DFT results

| compound | symmetry | system | functional | result |
|---|---|---|---|---|
| ordered Mg0.25Cd0.25Zn0.5Te | P3m1, trigonal | - | PET-OMat-S (machine-learned potential) | bulk modulus B_0 37 GPa |
| CoPSe (cobalt phosphoselenide) | P21/c, monoclinic | -1.2% biaxial strain in the (100) plane | HSE06 | calculated direct band gap 1.580 eV; energy relative to the unstrained structure 5.137 meV/atom; ⟨σ_∥⟩ (tension positive) -4.652 GPa |
| CrCs2O3 | Cmce, orthorhombic | - | PBE+U | maximum site-projected spin moment 1.920 μ_B |
| Al2PtZn2IrMn2 | P-4m2, tetragonal | - | PBEsol | average DOS within approximately ±0.2 eV of the Fermi level 0.252 states/eV per atom; spin polarisation of the electronic states near the Fermi level 53.60 %; maximum site-projected spin moment 3.277 μ_B |
| Li2Au2La | I4/mmm, tetragonal | +1.6% biaxial strain in the (001) plane, other dimensions held | r²SCAN+D3(BJ) | average DOS within approximately ±0.2 eV of the Fermi level 0.466 states/eV per atom |
| Ta5Al | Cmmm | +2.25% uniaxial strain along [010] | SCAN | average DOS within approximately ±0.2 eV of the Fermi level 0.940 states/eV per atom |
| PdFeS2 | P-6m2, hexagonal | - | PBEsol+DMFT | calculated VBM–CBM gap 0.00 eV |
| Pt4Cr | P-1, triclinic | - | BEEF-vdW | average DOS within approximately ±0.4 eV of the Fermi level 1.199 states/eV per atom; maximum site-projected spin moment 2.459 μ_B |